Calculated properties

compound & system & functional & remark & reaction energy of ligand uptake [eV] \\
\hline
(110) surface of α-PdCl2 & reaction PdBr* + Cl* + HBr(g) → PdBr2* + HCl(g) at a top Pd atom (originally bonded to 4 Cl), 1.55 nm² supercell & RPBE//r2SCAN+rVV10 & not checked against measurements & -0.25 \\